First-principles data

Calculations on K2 Se4 Ti1 U1 (P2/m, no. 10) with r2SCAN+rVV10 yield an energy above hull of 14 meV/atom, a cohesive energy of 4.47 eV/atom, a density of 5.23 g/cm³ and a formation energy with spin-orbit coupling of -1.523 eV/atom.